DFT (LDA) gives NiSbO2 [C2221] (spins alternating (001) planes) a DOS near E_F (about ±0.4 eV) of 0.431 states/eV per atom and a largest single-site spin moment (m_max) of 0.774 μ_B.
rev-vdW-DF2 gives Ta2NbW5 [Fmm2, No. 42] a DOS near E_F (about ±0.4 eV) of 0.534 states/eV per atom.
DFT-PBEsol gives FeBi6O12 [R-3, No. 148] a DOS near E_F (about ±0.4 eV) of 0.454 states/eV per atom, a spin polarisation near the Fermi level of 19.63 % and a largest single-site spin moment (m_max) of 2.139 μ_B.
DFT-PBEsol predicts that Cu6BiSbSe8 [Amm2, No. 38] ((001) plane strained biaxially by +3.6%) (remark: doubtful: the average over energy may be far from the value at the Fermi level itself, and can even change the other way) has a DOS near E_F (about ±0.4 eV) of 0.558 states/eV per atom.
r2SCAN+rVV10 gives Mo2Re2SSe7 [Cm, No. 8] (+1.6% [001] uniaxial strain) a DOS near E_F (about ±0.4 eV) of 0.176 states/eV per atom.
BEEF-vdW predicts that HfMn2Ga5 [I4/mmm, No. 139] (antiferromagnetic order between adjacent (100) planes) has a DOS near E_F (about ±0.4 eV) of 0.652 states/eV per atom and a largest single-site spin moment (m_max) of 2.963 μ_B.
DFT-PBEsol gives FeRuN4 [P21212, No. 18] a DOS near E_F (about ±0.4 eV) of 0.710 states/eV per atom.
r2SCAN+D3(BJ) gives C6H12AgN2O8 [P-1, No. 2] (pressurized to 8 GPa) (remark: doubtful: the average over energy may be far from the value at the Fermi level itself, and can even change the other way) a DOS near E_F (about ±0.4 eV) of 0.096 states/eV per atom.
DFT (r2SCAN) gives PbCoS2 [P4/nmm, No. 129] (nonmagnetic calculation) a DOS near E_F (about ±0.4 eV) of 0.561 states/eV per atom.
TASK predicts that TaCoSi [P-42m, No. 111] has a DOS near E_F (about ±0.4 eV) of 0.282 states/eV per atom.
DFT-PBEsol gives Nb4GaC3 [P63/mmc, No. 194] a DOS near E_F (about ±0.4 eV) of 0.305 states/eV per atom.
DFT (r2SCAN) gives PdAu [Fd-3m, No. 227] (remark: doubtful: the k-mesh, or the interpolation on it, may be too coarse) a DOS near E_F (about ±0.4 eV) of 0.749 states/eV per atom.